{"formula": "Al3Sc intermetallic", "sg": "Pm-3m, no. 221", "case": "isolated 1.3 nm thick (110) slab, 9 atomic layers thick, Al-terminated top and bottom, top side covered with 4.2 ordered H adatoms per nm²", "xc": "DFT (r2SCAN)", "adsorption height of H relative to the highest film atom [angstrom]": 1.14, "shortest H–Al adsorbate–substrate distance [angstrom]": 1.80}